DFT results

Calculations on La3CrIn3Ge2 (P-62m) with r²SCAN yield a heat of formation of -0.68 eV/atom.
With r²SCAN, we obtain for Sc5Hf (Amm2) a heat of formation of 0.03 eV/atom.